Within r²SCAN, La2Ni7 (P63/mmc, hexagonal) is found to have an interband ε_2 at 0.5 eV of 76, an interband ε_2 at 0.75 eV of 57, an interband ε_2 at 1 eV of 50, an interband ε_2 at 1.25 eV of 41, an interband ε_2 at 1.5 eV of 33 and an interband ε_2 at 2 eV of 26.

Within r²SCAN+U, Sr3Ti2VO8 (P-3m1, trigonal) is found to have an electron density-of-states effective mass of 0.66 m0, a conduction-band effective DOS at 300 K of 1.4e+19 cm^-3, a separation between the lowest conduction band and the next one of the same spin of 0.19 eV, an effective mass of holes of 5.0 m0, a valence-band density-of-states effective mass of 10 m0 and an effective density of states at the valence band edge at 300 K of 7.9e+20 cm^-3.

Ac2MgMoO6 (P-1, triclinic) was studied in r²SCAN+U, where its effective hole mass 9° away from the [1−10] direction equals 7.3 m0, its effective hole mass 13° away from the [111] direction equals 8.2 m0 and its m_h* (11° from c*) equals 14 m0.

Y2Mg2Ru (I4/mmm, tetragonal) was studied in r²SCAN, where its n(Y 4d) per atom summed over filled states equals 2.2, its yttrium 4d band centre (filled states only, Fermi level at zero) equals -1.75 eV, its n(Ru 4d) per atom summed over filled states equals 7.5 and its ruthenium 4d band centre (filled states only, Fermi level at zero) equals -1.87 eV.

Within r²SCAN+rVV10, SrCaMgSbAs (Cmc21, orthorhombic) is found to have an electron density-of-states effective mass of 0.48 m0, a conduction-band effective DOS at 300 K of 8.3e+18 cm^-3, an energy difference between the first and second conduction bands of 0.84 eV, an effective mass of holes of 0.97 m0, a valence-band density-of-states effective mass of 1.5 m0 and an effective density of states at the valence band edge at 300 K of 4.4e+19 cm^-3.

Within r²SCAN, CoNi3Rh2 (C2/m) is found to have a net magnetization of 1.02 μB per atom.

Within r²SCAN, Fr3LaF6 (C2/m, monoclinic) is found to have an electron density-of-states effective mass of 0.44 m0, a conduction-band effective DOS at 300 K of 7.3e+18 cm^-3, an energy difference between the first and second conduction bands of 1.36 eV, an effective mass of holes of 2.9 m0, a valence-band density-of-states effective mass of 4.1 m0 and an effective density of states at the valence band edge at 300 K of 2.1e+20 cm^-3.

C24H28Ni2 (P-1, triclinic) was studied in r²SCAN+rVV10, where its electron effective mass in a direction tilted 16 degrees from the a axis equals 1.0 m0 and its m_e* (16° from [001]) equals 3.4 m0.

C6H9N5O4 (P-1, triclinic) was studied in r²SCAN+rVV10, where its avg. Bader vol. (C) equals 5.8 Å³, its avg. Bader vol. (H) equals 3.6 Å³, its avg. Bader vol. (O) equals 16.9 Å³ and its avg. Bader vol. (N) equals 15.5 Å³.

Within r²SCAN+rVV10, C20H12AgN3O3 (P-1, triclinic) is found to have a mean atomic volume of 10.6 A^3/atom.

VO2F (P1, triclinic) was studied in r²SCAN+SOC, where its spin splitting of the valence band equals 0.00 meV, its spin splitting Δ_CB equals 6 meV and its linear spin-splitting coefficient of the conduction band equals 0.05 eV Å.

Within r²SCAN, Nb3Ru4Ge (R-3m, rhombohedral) is found to have a CIELAB lightness of 81, a CIE a* of 1, a b* coordinate in CIELAB colour space of 1 and a C* (CIELAB color) of 2.

Within r²SCAN, Li3Pb2PaS6 (C2/m, monoclinic) is found to have a mean atomic volume of 22.7 A^3/atom.

Sc2SnSe (Pmmn) was studied in r²SCAN, where its optical absorption per unit volume of a small spherical particle in water between 400 and 700 nm equals 19 μm²/μm³ and its optical absorption per unit volume of a small spherical particle in water between 700 and 1350 nm equals 6.2 μm²/μm³.

Sr2Pt2Sn (Immm, orthorhombic) was studied in r²SCAN, where its N_4d(E_F) of Sr in states/(eV·Sr atom) equals 0.32, its N_5d(E_F) of Pt in states/(eV·Pt atom) equals 0.32, its N_5s(E_F) of Sn in states/(eV·Sn atom) equals 0.039 and its N_5p(E_F) of Sn in states/(eV·Sn atom) equals 1.04.

Within r²SCAN, BaPdRhO6 (P312) is found to have an in-plane (ab) electron effective mass of 9.3 m0.

Within r²SCAN, Ca2Pd3CuSi4 (P-4m2, tetragonal) is found to have a N_3d(E_F) of Ca in states/(eV·Ca atom) of 0.39, a N_4d(E_F) of Pd in states/(eV·Pd atom) of 0.22, a N_3d(E_F) of Cu in states/(eV·Cu atom) of 0.16 and a N_3p(E_F) of Si in states/(eV·Si atom) of 0.50.

Within r²SCAN, BaAu2Ge2 (I4/mmm, tetragonal) is found to have a real part of the dielectric constant at a wavelength of 633 nm of -6.6 and an imaginary part of the dielectric function at 633 nm of 8.9.

Within r²SCAN+rVV10, Tl3Y2BiSe6 (C2/m) is found to have a calculated minimum vertical band gap in the presence of SOC of 1.22 eV.

AgAu2SiTe4 (I-42m, tetragonal) was studied in r²SCAN+rVV10, where its CIELAB lightness equals 60, its CIE a* equals 1, its b* coordinate in CIELAB colour space equals -5 and its C* (CIELAB color) equals 5.

CaYPdGa (F-43m, cubic) was studied in r²SCAN, where its distance between the nearest calcium and gallium atoms equals 3.07 Å, its distance between the nearest calcium and palladium atoms equals 3.07 Å and its distance between the nearest yttrium and palladium atoms equals 3.07 Å.

Within r²SCAN, CsPa2O6 (Fd-3m, cubic) is found to have an avg. Bader vol. (Cs) of 42.9 Å³, an avg. Bader vol. (Pa) of 15.7 Å³ and an avg. Bader vol. (O) of 18.1 Å³.

Within r²SCAN+U+rVV10, PbFe2Cl8 (C2/m, monoclinic) is found to have a m_e*[001] of 12 m0 and an effective mass of electrons along the crystallographic b axis of 15 m0.

Within r²SCAN, Ca2PdAg (P21/m) is found to have a formation energy per atom of -0.51 eV atom⁻¹.